[r2SCAN+D4] Hf2TaSe6 (P-31m, No. 162): formation energy = -1.30 eV per atom
[r2SCAN+rVV10] Li4HgSn3F18 (R-3): formation energy = -2.82 eV per atom
[DFT (PBEsol)] Co2BeAl (Fm-3m): formation energy = -0.43 eV per atom
[r2SCAN meta-GGA] TiNb3Al8 (I4/mmm, No. 139): formation energy = -0.46 eV per atom
[r2SCAN+rVV10] Mg4TeSe3 (Pmn21): formation energy = -1.33 eV per atom
[r2SCAN+U] TiV2WO10 (P21, No. 4): formation energy = -2.50 eV per atom
[r2SCAN meta-GGA] Pb2RhTaO6 (Fm-3m, No. 225): formation energy = -1.81 eV per atom
[r2SCAN meta-GGA] BaSc19As13S7 (Pmmm): formation energy = -1.78 eV per atom
[r2SCAN+rVV10] ReI3 (P21/m, No. 11): formation energy = -0.07 eV per atom; vs experiment: ReI3 (phase not stated): formation enthalpy -10 kJ/mol (single crystal, 298 K)
[DFT (PBEsol)] KNbTeO6 (Ima2, No. 46): formation energy = -1.92 eV per atom
[r2SCAN+rVV10] LiCa2InAs2Te (C2/m, No. 12): formation energy = -1.21 eV per atom
[r2SCAN meta-GGA] SnNb2O6 (P3, No. 143): formation energy = -2.50 eV per atom
[r2SCAN+rVV10] WTeO5 (P21, No. 4): formation energy = -1.71 eV per atom
[r2SCAN meta-GGA] NiPt6Al2 (Fmmm, No. 69): formation energy = -0.66 eV per atom
[r2SCAN meta-GGA] L12-ordered CoNi3: formation energy = 0.02 eV per atom
[r2SCAN+rVV10] BaMo3Te3 (P63/m, No. 176): formation energy = -0.73 eV per atom
[r2SCAN+U] Cs3Mo3(PO4)(SO4)5 (P1, No. 1): formation energy = -1.94 eV per atom
[r2SCAN meta-GGA] SnB2O5 (P21/c): formation energy = -2.21 eV per atom
[r2SCAN+U] LaMn2AuTe2O12 (C2/c, No. 15): formation energy = -1.68 eV per atom
[r2SCAN meta-GGA] FeNi2 (Cmcm, No. 63): formation energy = -0.07 eV per atom
[r2SCAN meta-GGA] Zn9Mn9N17 (P3m1, No. 156): formation energy = -0.27 eV per atom
[r2SCAN meta-GGA] AgIrO3 (Fd-3m): formation energy = -0.61 eV per atom
[HSE06 hybrid DFT] CsMgBeClF4 (F-43m): formation energy = -3.09 eV per atom
[r2SCAN meta-GGA] Mn4InAl5 (P4/nmm, No. 129): formation energy = -0.21 eV per atom
[HSE06 hybrid DFT] BaSrLaAlO5 (Pbcm, No. 57): formation energy = -3.14 eV per atom
[r2SCAN+U+rVV10] Ba8Ti6O19(O2) (Pm): formation energy = -3.29 eV per atom
[r2SCAN meta-GGA] AlAsO4 (I41md, No. 109): formation energy = -2.15 eV per atom; vs experiment: AlAsO4 (P3121): formation enthalpy -1431.1 kJ/mol (298.15 K)
[r2SCAN+rVV10] CdZn2Be2S5 (P21, No. 4): formation energy = -1.02 eV per atom
[r2SCAN meta-GGA] In2TeS (R3m): formation energy = -0.55 eV per atom
[r2SCAN meta-GGA] Ag8ZnGa7O16 (R-3m): formation energy = -1.34 eV per atom
[r2SCAN meta-GGA] Ti3Pd2AuBN2 (P-3m1, No. 164): formation energy = -1.12 eV per atom
[r2SCAN meta-GGA] Pd2CuAg (P63/mmc, No. 194): formation energy = -0.07 eV per atom